DFT results

With optB88-vdW//rev-vdW-DF2, we obtain for SiICH3(ads) on HfSi(210) (Si-term., b < c < a) (remark: the same calculation in rev-vdW-DF2 missed its lab check) a formation energy relative to CH4(g), SiH4(g), HI(g) and H2(g) of -1.75 eV.
Calculations on the reaction CoCp2 → Co(C5H5)* + C5H5* (dissociative adsorption) on clean (110) surface of W (slab model with a 1.13 nm² lateral cell) with RPBE//r²SCAN+rVV10 (remark: r2SCAN+rVV10 missed its lab check on barriers; a higher saddle may lie on the way; the saddle covers only a later part of the step; the saddle covers only part of the step) yield a reverse barrier of 2.38 eV.
Calculations on Co incorporated on the Y sublattice in cubic yttrium oxide (Y site surrounded by 6 O atoms averaging 2.28 Å away, m_tot(q = -1) = 3 μB, m_tot(q = -2) = 2 μB, q = -1 not in its ground-state configuration) with HISS + one-dimensional multiphonon theory with HSE06 coupling (remark: one vibration describes it poorly; such values missed their lab check badly, and real capture can be far faster) yield an electron capture cross section by direct multiphonon emission at 300 K for the defect in charge state -1 of 2.6e-19 cm².
With rev-vdW-DF2, we obtain for the band of the rock of CH3 bonded to C (mixed with the Hf-N stretch of N bonded to two C and Hf; symmetric N-C stretch of CH2 bonded to C and N; the 5th highest in wavenumber of 7 such; one mode per cell) at the reacting site after the step O-H* + Hf(NEt2)4 → O-Hf(NEt2)3* + HNEt2 on α-cristobalite SiO2(101) surface with 4.9 single silanol groups per nm² (computational cell 1.6 nm² in area) (remark: such values missed their lab check in r2SCAN+rVV10; the product may have lower forms) a vibrational frequency in the harmonic approximation of 582 cm-1.
With B2GP-PLYP-D3(BJ)//ωB97X-D3(BJ), we obtain for the gas-phase dissociative ionization e⁻ + Mo(NMe2)3 → Mo(NMe2)2 + NMe2⁺ (rearranged) + 2 e⁻ (remark: not checked against measurements) a 0 K thermochemical limit for the reaction of 8.99 eV.
With DFT-HSE06, we obtain for Cu incorporated on the Hf sublattice in hafnium silicate [I4_1/amd] (charge -2, spin 1/2, about C2v symmetry, nucleus: O with 1 Si at 1.61 Å, 1 Cu at 2.11 Å and 1 Hf at 2.17 Å, 2.11 Å from the atom with the most spin, mean of 2 alike) (remark: the sign means little, as η is near 1) a quadrupolar coupling constant χ of oxygen-17 of 3.22 MHz and a η of 0.93.
With rev-vdW-DF2, we obtain for N2H4 adsorbed on Mo(110) precovered with 12.5 CO per nm² (1.12 nm² cell) (remark: this method missed its lab check on clean surfaces) an adsorbate binding energy (negative = attractive) of -1.65 eV and a ΔE_ads relative to the clean surface (positive = weaker adsorption) of 0.08 eV.
With r²SCAN on HSE06 geometries, we obtain for the W–O complex (W_{Hf}–O_{i}) in m-hafnium oxide (charge -1, spin 1/2, about C1 symmetry, nucleus: O with 3 Hf at 2.17 to 2.27 Å and 1 W at 2.25 Å, 2.25 Å from the atom with the most spin) (remark: in a test radical the isotropic part was over 25% off the all-electron value) an isotropic part of the ¹⁷O hyperfine tensor of -5.13 MHz and an electron–nuclear dipolar coupling constant T for ¹⁷O (A∥ = A_iso + 2T) of -2.97 MHz.